Calculated properties

formula & symmetry & functional & hole effective mass along the a axis [m₀] & c-axis hole mass m$_{h}$,c [m₀] \\
\hline
ZnCr2PaO8 & F222 & r²SCAN+U & 1.6 & 19 \\